## Zr4InPN2 in P-6m2
r2SCAN meta-GGA results
states at the Fermi level: 0.29 per eV per atom

## La2MnIr2 in Immm
r2SCAN meta-GGA results
states at the Fermi level: 0.69 per eV per atom

## Ti3Rh4Au in P4/mmm
r2SCAN meta-GGA results
states at the Fermi level: 0.51 per eV per atom

## PtCu3Au in C2/c, #15
r2SCAN meta-GGA results
states at the Fermi level: 0.30 per eV per atom

## ScTa3Mn8 in Cm, #8
r2SCAN meta-GGA results
states at the Fermi level: 0.68 per eV per atom

## Pr2PdGa12 in P4/nbm, #125
r2SCAN meta-GGA results
states at the Fermi level: 0.25 per eV per atom

## Y3Ni2Ag in P4/mmm, #123
r2SCAN meta-GGA results
states at the Fermi level: 0.69 per eV per atom

## GeI3Br4 in Amm2, #38
r2SCAN+rVV10 results
states at the Fermi level: 0.062 per eV per atom

## Cu3S2 in Cm, #8
r2SCAN meta-GGA results
states at the Fermi level: 0.49 per eV per atom

## La5Pd6 in Cmmm, #65
r2SCAN meta-GGA results
states at the Fermi level: 0.69 per eV per atom

## TiMn2Rh3 in P4/mmm, #123
r2SCAN meta-GGA results
states at the Fermi level: 0.37 per eV per atom

## MgIn in Cm, #8
r2SCAN meta-GGA results
states at the Fermi level: 0.40 per eV per atom

## Ta2Nb2Mn in I4/mmm
r2SCAN meta-GGA results
states at the Fermi level: 0.75 per eV per atom

## V5S4 in I4/m, #87
r2SCAN meta-GGA results
states at the Fermi level: 0.29 per eV per atom

## La2MgNi3Ga4 in P-4m2, #115
r2SCAN meta-GGA results
states at the Fermi level: 0.68 per eV per atom

## YNiAl4Ge2 in R-3m, #166
r2SCAN meta-GGA results
states at the Fermi level: 0.15 per eV per atom

## Mn2NiRh5 in Pbam
r2SCAN meta-GGA results
states at the Fermi level: 0.93 per eV per atom

## La3Sb2As in Immm, #71
r2SCAN+rVV10 results
states at the Fermi level: 0.067 per eV per atom

## Nb4VS8 in P6_3/mmc, #194
r2SCAN meta-GGA results
states at the Fermi level: 0.36 per eV per atom

## Ca2PdPt3Sb4 in P-4m2, #115
r2SCAN meta-GGA results
states at the Fermi level: 0.43 per eV per atom

## CaIr2GaGe in P4/nmm
r2SCAN meta-GGA results
states at the Fermi level: 0.35 per eV per atom

## Hf2GaC in R3m
r2SCAN meta-GGA results
states at the Fermi level: 0.22 per eV per atom

## WCo5 in P-62m, #189
r2SCAN meta-GGA results
states at the Fermi level: 0.97 per eV per atom

## Sc4Ir7Si6 in Im-3m, #229
r2SCAN meta-GGA results
states at the Fermi level: 0.37 per eV per atom